Calculated properties

At the AM05 level, SnGeTi2O8 (Pmmm) shows a hole mass (harmonic mean over directions) of 1.669 m_e. According to PBEsol, TiNb2MnP2 (Pmn2_1) has a density of states within about 0.4 eV of the Fermi level of 0.617 states/eV per atom, a spin polarisation near the Fermi level of -0.71 % and a largest spin moment on one atom of 1.737 μB. According to PBEsol, CoNiB2 (Amm2) has a density of states within about 0.4 eV of the Fermi level of 0.476 states/eV per atom, a shear modulus (Hill average) of 140.3 GPa, a Young's modulus (Hill average) of 364.8 GPa and a Poisson's ratio (Hill average) of 0.300. At the r²SCAN level, Zr2TaC2N (I4/mmm) shows a theoretical band gap of 0.0 eV. According to PBE, the (11-20) face of LuCuS2 (P3m1) (film 7.6 angstroms in thickness) (remark: doubtful: it includes the strain energy of another functional's geometry) has a surface energy of 0.7 J/m2. At the PBEsol level, the (100) face of Cd2ZnS3 (C2) (film 12.0 angstroms in thickness) shows an electron affinity of 4.3 eV. At the PBEsol level, the (11-20) surface of GaVC2 (P63mc) (6.6 Å film) shows an electron affinity of 4.1 eV. At the PET-OMat-S (machine-learned potential) level, a sheet of W3SeS5 shows a highest zone-centre vibration of the computed cell of 417.0 cm⁻¹. At the PBE level, HgMgZn2S2Se2 (P1) shows a mean distance from Mg to its 4 nearest neighbours of 2.530 Å. According to PBE+D3(BJ), β-GaS (P63/mmc) has a lattice constant a of 3.587 Å, a lattice constant c of 15.42 Å, a density of 3.936 g/cm³, a mean distance to the nearest neighbour of 2.340 Å and a mean spacing of the layers of 7.708 Å. As measured, it has a = 3.585 Å (GaS type) and a density of 3.86 g/cm³ (298 K). According to PBEsol, In2Al3As4P (Imm2) has a density of 4.393 g/cm³, a mean distance to the nearest neighbour of 2.461 Å, a lattice constant a of 4.090 Å, a lattice constant b of 20.52 Å, a lattice constant c of 5.775 Å and a mean distance from P to its 4 nearest neighbours of 2.412 Å. At the PBE+D3(BJ) level, a neutral Sc-on-Se antisite in Sc3NSe3 (P-62m) (28-atom cell) shows a density of states within about 0.4 eV of the Fermi level of 0.450 states/eV per atom. According to LDA, the (001) face of orthorhombic nickel germanide (Pnma) (film 5.7 angstroms in thickness) has a work function of 4.5 eV. At the LDA level, WMo (Cmmm) shows a density of states within about 0.2 eV of the Fermi level of 0.575 states/eV per atom. At the PBE level, HfZrSiGeO8 (I-4) shows a theoretical band gap of 4.0 eV. At the PBEsol level, the (100) surface of NaGeNO (Pca21) (8.4 Å film) shows an electron affinity of 3.3 eV.